Compound  Space group  Case  Theory  K0 [GPa]
CoAg6Al  P4/mmm  -  PET-OMat-S (machine-learned potential)  98
NaGaAs  C2/m  -  PET-OMat-S (machine-learned potential)  31
MgCd3SeTe3  Cm  -  PET-OMAD-S+D3(BJ) (machine-learned potential)  45
Ti3TaAl2N2  P-6m2  -  PET-OMat-S (machine-learned potential)  157
CuCdAlTe3  Cm  -  r2SCAN  49
VRe2  Fd-3m  on the lattice of VMn2  PBEsol  847
Sc4Bi2PSe  P4/mmm  -  r2SCAN  76
AgTlTe2  I-42d  on the lattice of AgInTe2  r2SCAN  45
Al9Y3N2  P-3m1  -  SevenNet-l3i5 (machine-learned potential)  47
Ni3Mo2Al  P4/mmm  -  MACE-MPA-0 (machine-learned potential)  216
HgZn2Te3  Imm2  -  AM05  41
Nb2RuTi3  P63/mmc  -  PBEsol  174
HfRu4Ge3  Pmmm  -  PET-MAD-S 1.6 (machine-learned potential)  200
NaCaTlGe  F-43m  -  PET-OMat-S (machine-learned potential)  31
Zn2SnPbAs2Sb2  P1  -  PET-OMAD-S (machine-learned potential)  48
YSc4AlN6  P3m1  -  PBEsol  208
Ru2CoAl3  P4/mmm  -  PET-OMat-S (machine-learned potential)  185
NaBiTa2O6  Fm-3m  -  MACE-MPA-0 (machine-learned potential)  192
MnFe4Pt2Ni  Pm  -  MACE-MPA-0 (machine-learned potential)  169
Pt5PbGe  P4/mmm  -  PET-OMAD-S (machine-learned potential)  190
InGa2Al4P7  Imm2  -  PET-OMAD-S (machine-learned potential)  79
Ag5Al3  P3m1  -  r2SCAN  102
MgPd3  P63/mmc  -  PBEsol  149
YZrGe  P4/nmm  -  PBEsol  89